{"formula": "hexagonal BiPTi₂", "sg": "P6₃/mmc, #194", "case": "P_Bi⁰ defect, 32-atom cell, from the pure elements", "xc": "LDA", "remark": "doubtful: it includes the strain energy of another functional's geometry", "E_form [eV]": -0.51}
{"formula": "Sr6AgIn", "sg": "C2/m", "case": "neutral Sr vacancy (13-fold site), 32-atom cell, from the pure elements", "xc": "MACE-MPA-0 (machine-learned potential)", "E_form [eV]": 1.22}
{"formula": "LaScGa2", "sg": "Fm-3m", "case": "neutral H interstitial, 32-atom cell, from the pure elements", "xc": "r2SCAN", "remark": "doubtful", "E_form [eV]": 0.14}
{"formula": "tetragonal CrMnSi₂Y", "sg": "I4̄m2, #119", "case": "Cᵢ⁰ defect, 25-atom cell, from the pure elements", "xc": "r2SCAN+rVV10", "E_form [eV]": 1.27}